Computed values

compound, case, theory, remark, lower limit of the base-10 logarithm of the rate of uptake on TiN(100) relative to that on Si3N4 at 150 °C, lower limit of the base-10 logarithm of the rate of uptake on TiN(100) relative to that on Si3N4 at 250 °C, lower limit of the base-10 logarithm of the rate of uptake on TiN(100) relative to that on Si3N4 at 350 °C, upper limit of lg(R_TiN(100)/R_Si3N4) at T = 150 °C, upper limit of lg(R_TiN(100)/R_Si3N4) at T = 250 °C, upper limit of lg(R_TiN(100)/R_Si3N4) at T = 350 °C
bare TiN(100) substrate compared with an amorphous Si3N4 substrate exposing 4.3 NH2 and 4.3 NH sites per nm², "initial uptake of RuO4 after the inhibitor pyridine (100 Pa; a full layer wherever it stays), precursor pressure of 10 Pa", transition-state theory on r²SCAN+rVV10 (no better than guessing on published processes), "this method missed its lab check on sticking probabilities; first steps on ideal surfaces, not a film's selectivity; one patch of a glass that a learned potential made; the limits are for a further step that takes 1 s or no time; the slab has a lower form; this approach missed its lab check on selectivity; uptake on TiN(100) may be too high", 7.5, 6.9, 6.4, 10.4, 9.2, 8.4